First-principles data

SeO₂ (Pnma) by r²SCAN+rVV10 => ΔHf -0.73 eV/atom; vs experimental value: SeO2 (P42/mbc): formation enthalpy -230 kJ/mol (298 K)
CsMo4S8 (P-1) by r²SCAN+rVV10 => ΔHf -0.99 eV/atom
RbYZnS3 (Cmcm) by r²SCAN+rVV10 => ΔHf -1.77 eV/atom
low-temperature LaIr₂Si₂ by r²SCAN+rVV10 => ΔHf -1.12 eV/atom
RaAl₂F₈ (I4̄2m) by r²SCAN => ΔHf -3.97 eV/atom
Mg2NiSn (F-43m) by r²SCAN+rVV10 => ΔHf -0.04 eV/atom
NaSr₄TlN₂ (R3̄m) by r²SCAN+rVV10 => ΔHf -0.58 eV/atom
SrZn₂Ge₂O₇ (Cmcm) by r²SCAN => ΔHf -2.06 eV/atom
Zr₁₂IrSb₃ (P1) by r²SCAN => ΔHf -0.55 eV/atom
LaIn₃ (Pm3̄m) by r²SCAN => ΔHf -0.59 eV/atom; vs experimental value: formation enthalpy -49.94 kcal/mol (AuCu3 type, 298 K, DTA)
NiBi₆Br (Cm) by r²SCAN+rVV10 => ΔHf -0.09 eV/atom
Li2YP2 (I4/mmm) by r²SCAN => ΔHf -0.98 eV/atom